First-principles data

crystal, space group, case, functional, result
BaMnS3, Pnma, -, DFT-r2SCAN, effective mass of electrons 1.80 m_e
Mn2RuAl, F-43m, -, DFT-r2SCAN, compression modulus 147 GPa
Mg4B6O13, I-43m, -, DFT-r2SCAN, density-of-states mass of conduction electrons 0.62 m_e; CB effective density of states at 300 K 1.2e+19 cm⁻³; energy distance from the lowest conduction band to the next 3.51 eV; effective hole mass 6.3 m_e; mh* (DOS) 19 m_e; hole effective density of states (Nv) at 300 K 2.1e+21 cm⁻³
SrMg2Rh2B, P4/mmm, -, DFT-r2SCAN, avg. Bader vol. (Sr) 21.2 Å^3; avg. Bader vol. (Mg) 10.3 Å^3; avg. Bader vol. (Rh) 26.3 Å^3; avg. Bader vol. (B) 10.7 Å^3
LaCuAu4Al2, R-3m, -, DFT-r2SCAN, hyperbolic window width 0.00 eV; mean imaginary dielectric constant ε₂ due to interband transitions at wavelengths of 800 to 2500 nm 43
SrPtBi, Pnma, -, r2SCAN+rVV10, 5d orbital population per Pt atom (occupied states) 9.3; Pt 5d-band center vs. EF (occupied states) -2.89 eV; 6s orbital population per Bi atom (occupied states) 1.8; Bi 6s-band center vs. EF (occupied states) -11.29 eV; 6p orbital population per Bi atom (occupied states) 3.8; Bi 6p-band center vs. EF (occupied states) -3.02 eV
K3NaZn2F8, P-3m1, -, DFT-r2SCAN, volume 16.1 Å³/atom
Sc3IrPd2, Cmmm, recoil-free γ-ray resonance absorption by iridium-193, DFT-r2SCAN, chemical isomer shift of Ir relative to iridium metal 1.89 mm/s